First-principles data

| compound | system | theory | remark | result |
|---|---|---|---|---|
| OH-terminated α-quartz SiO2(0001) (geminal silanols, 9.7 OH/nm²) | etch step (*O)2Si(OH)2 + H2O(g) + NH3(g) → (*O)Si(OH)3 + *OH + NH3(g) (H2O breaking the Si-O back bond, with NH3 as the proton's relay), computational cell spanning 1.44 nm² in the surface plane | transition-state theory on HSE06-D3(BJ)//r2SCAN+rVV10 | r2SCAN+rVV10 missed its lab check on barriers; the products lie above the transition state | log10 k (k in s⁻¹, reaction from the adsorbed state, 25 °C) -12.9; log10 k (k in s⁻¹, reaction from the adsorbed state, 250 °C) -2.5; log10 k (k in s⁻¹, reaction from the adsorbed state, 600 °C) 3.0 |
| Si(001)-(2×1) with all other surface sites capped by H | reaction SiH3CH3(g) → SiH2CH3* + H* (dissociative adsorption) at the two atoms of one dimer (bare Si and bare Si), cell cross-section 2.36 nm² parallel to the surface | transition-state theory on rev-vdW-DF2//r2SCAN+rVV10 | r2SCAN+rVV10 missed its lab check on barriers | log10 of the surface reaction rate constant in s⁻¹, starting from the adsorbed state, at 800 °C 10.5; log10 of the surface reaction rate constant in s⁻¹, starting from the adsorbed state, at 1000 °C 10.7 |